DFT results

| crystal | system | theory | remark | lower limit of the log10 uptake rate ratio (bare Si/Si3N4) at 400 °C | lower limit of the log10 uptake rate ratio (bare Si/Si3N4) at 500 °C | lower limit of the log10 uptake rate ratio (bare Si/Si3N4) at 600 °C | log₁₀ of the bare Si to Si3N4 uptake-rate ratio at 400 °C (upper limit) | log₁₀ of the bare Si to Si3N4 uptake-rate ratio at 500 °C (upper limit) | log₁₀ of the bare Si to Si3N4 uptake-rate ratio at 600 °C (upper limit) |
|---|---|---|---|---|---|---|---|---|---|
| bare Si(100), with buckled dimers (p(2×2)) versus amorphous Si3N4 with 4.3 NH2 and 4.3 NH per nm² | initial uptake of Ge2H6 with no inhibitor, precursor at 10 Pa | transition-state theory on rev-vdW-DF2//r2SCAN+rVV10 (no better than guessing on published processes) | this method missed its lab check on sticking probabilities; first steps on ideal surfaces, not a film's selectivity; one patch of a glass that a learned potential made; the limits are for a further step that takes 1 s or no time; the slab has a lower form; this approach missed its lab check on selectivity | 5.5 | 4.1 | 2.3 | 11.2 | 9.2 | 9.2 |